First-principles data

- Li4AuBr5 (R3m): r2SCAN formation energy per atom -1.45 eV per atom
- TaWRu4Rh2 (C2/m): PBEsol formation energy per atom -0.23 eV per atom
- LaNiGa5 (P4/mmm): HSE06 formation energy per atom -0.48 eV per atom
- Sc4Au3In (R-3m): r2SCAN+SOC formation energy per atom -0.82 eV per atom
- MgAlGaSnAs4 (I-4): optB86b-vdW formation energy per atom -0.33 eV per atom
- BAl3N3P (Amm2): vdW-DF2 formation energy per atom -1.08 eV per atom
- SrAg2Au (R3m): r2SCAN+SOC formation energy per atom -0.36 eV per atom
- Zn5STe4 (R3m): r2SCAN formation energy per atom -0.60 eV per atom
- CrNi5 (Cmmm): MACE-MPA-0 (machine-learned potential) formation energy per atom -0.01 eV per atom
- Pt8Co2ZnHg (I4/mmm): vdW-DF2 formation energy per atom -0.05 eV per atom
- Zn4Pd2GaAl (P-6m2): PBEsol formation energy per atom -0.37 eV per atom
- Sc2TeSe (R-3m): r2SCAN-L formation energy per atom -1.46 eV per atom
- PSeCl (P3m1): RPA@r2SCAN formation energy per atom -0.14 eV per atom
- HfZrCu (P4/nmm): LDA (remark: doubtful: it includes the strain energy of another functional's geometry) formation energy per atom -0.13 eV per atom
- EuCuCoP2 (I-4m2): r2SCAN formation energy per atom -0.75 eV per atom
- MgLaNi2Bi2 (P-3m1): PBEsol formation energy per atom -0.40 eV per atom
- Ba3BeN2O (P4/mmm): HSE06 (remark: doubtful: it includes the strain energy of another functional's geometry) formation energy per atom -1.21 eV per atom
- CoPdP (P4/nmm): r2SCAN formation energy per atom -0.56 eV per atom
- VAg4 (C2/m): r2SCAN formation energy per atom 0.18 eV per atom
- Cs4Na2Li2Te3Se (Fmm2): PET-OMat-S (machine-learned potential) formation energy per atom -1.06 eV per atom
- Rb4SnGe3Sb2Bi2 (Cm): r2SCAN formation energy per atom -0.29 eV per atom
- HfV2N3 (P-6m2): r2SCAN formation energy per atom -1.30 eV per atom
- TiZn3Ga3 (R-3m): r2SCAN+SOC formation energy per atom -0.22 eV per atom
- TaIr2B4 (Immm): PBEsol formation energy per atom -0.42 eV per atom
- Hf2Ti2CN (Pm): PET-OMat-S (machine-learned potential) formation energy per atom -0.97 eV per atom
- Ca4Cd4SiGe3 (I4mm): r2SCAN+SOC formation energy per atom -0.48 eV per atom
- Rb2CsTeH (P4/mmm): r2SCAN formation energy per atom -0.84 eV per atom
- PbGe5C2 (Pmm2): PET-OMAD-S (machine-learned potential) formation energy per atom 0.54 eV per atom
- Mg3ZnSe4 (R-3m): r2SCAN+D3(BJ) formation energy per atom -1.24 eV per atom
- Sr3Ca2Bi2O2 (P-4m2): WC (remark: doubtful: it includes the strain energy of another functional's geometry) formation energy per atom -1.78 eV per atom
- Cs2Rb2Br3I (Cmmm): BEEF-vdW formation energy per atom -1.92 eV per atom
- Al2PBi (Pmc2_1): PBEsol formation energy per atom -0.17 eV per atom